Simulation summary

## free-standing (001) slab of polar orthorhombic (Pca21) HfO₂ with 6 cation layers, polar axis c, 1×2 cell, with 2 × (OH⁻ added on the positive face and H⁺ added on the negative face), doped with 1 Y for Hf and 1 interstitial H per 52 Å² cell, dopants in the outermost cation layer at the polarization's negative face
r2SCAN+rVV10 results
remark: this method missed its lab check; includes a lasting rearrangement of the host with the dopants in the middle
segregation energy relative to the middle of the film (negative = favorable): -1.802 eV per Y